Calculated properties

r²SCAN predicts that an H atom (neighbours Ga at 1.59 Å (which has 3 O), Ga at 2.14 Å (2 O); nearest O at 2.64 and 2.88 Å) at an O vacancy holding one H (charge -1; as H on metal; the missing O was bonded to 3 Ga; nearest metals Ga at 1.5 Å, Ga at 2.1 Å, Ga at 2.4 Å, Ga at 3.7 Å and Ga at 3.8 Å) in amorphous In-Ga-Zn oxide (In:Ga:Zn = 1:4:1) (remark: such values missed their lab check, which had only other elements; a learned potential made the glass; metals trap two of the electrons, and in HSE06 such forms are almost never as stable as charge +1) has a ²H C_Q of 0.074 MHz and a quadrupole asymmetry parameter η of 0.07.

LAK on r2SCAN geometries predicts that an H atom (neighbours Zn at 1.62 Å (which has 3 O), In at 2.12 Å (5 O), Zn at 2.21 Å (4 O); nearest O at 2.63 and 2.70 Å) at an O vacancy holding two H (charge 0; as two H on metals; the missing O was bonded to 2 In and 2 Zn; nearest metals Zn at 2.0 Å, In at 2.1 Å, Zn at 2.5 Å, In at 2.7 Å and In at 3.4 Å) in amorphous InZnO_x (In/Zn = 1/1) (remark: such values missed their lab check, which had only other elements; a learned potential made the glass; the structure isn't a minimum in HSE06) has a ²H C_Q of 0.057 MHz and a quadrupole asymmetry parameter η of 0.12.

r²SCAN predicts that an H atom (neighbours Zn at 1.62 Å (which has 4 O), In at 1.82 Å (4 O); nearest O at 2.58 and 2.59 Å) at an O vacancy holding two H (charge 0; as two H on metals; the missing O was bonded to 1 In and 3 Zn; nearest metals Zn at 1.8 Å, In at 1.8 Å, Zn at 2.2 Å, Zn at 2.7 Å and In at 3.2 Å) in amorphous InZnO_x (In/Zn = 1/2) (remark: such values missed their lab check, which had only other elements; a learned potential made the glass) has a ²H C_Q of 0.096 MHz and a quadrupole asymmetry parameter η of 0.08.

r²SCAN predicts that an H atom (of a hydroxyl; nearest O at 0.967 and 2.47 Å; its O has Ga at 2.02 Å (which has 5 O), Ga at 2.04 Å (5 O)) at interstitial H (charge -1; as a hydroxyl; nearest metals Ga at 2.4 Å, Ga at 2.5 Å, Ga at 2.9 Å, Ga at 3.0 Å and Ga at 3.2 Å) in amorphous GaZnO_x (Ga/Zn = 5/1) (remark: such values missed their lab check, which had only other elements; a learned potential made the glass; metals trap two of the electrons; includes a lasting rearrangement of the glass) has a ²H C_Q of 0.299 MHz and a quadrupole asymmetry parameter η of 0.02.